First-principles data

formula & system & functional & remark & result \\
\hline
Zr-doped rutile TiO2 (1 Zr replacing Ti in 8 formula units) & (110) film clamped to the lattice of RuO2, space group P1, the ideal rutile cell's axes a ≤ b & GGA-PBEsol & the same calculation in r2SCAN+rVV10 missed its lab check; functionals give different space groups; for one orientation of the dopants; the cell is polar, so this may be a frozen ferroelectric's response; r2SCAN+rVV10 missed a lab check of how strain shifts anatase's soft mode; undoped rutile TiO2 comes out much too soft & soft-mode frequency along a 79 cm-1; soft-mode frequency along b 25 cm-1; soft-mode frequency along c 25 cm-1; soft-mode share of the ionic permittivity along a 0.12; soft-mode share of the ionic permittivity along b 0.46; soft-mode share of the ionic permittivity along c 0.54 \\
bixbyite In2O3 & Zn interstitial & DD-RSH-CAM & - & distance from the Zn atom to its nearest neighbour, O (charge +2) 2.10 Å \\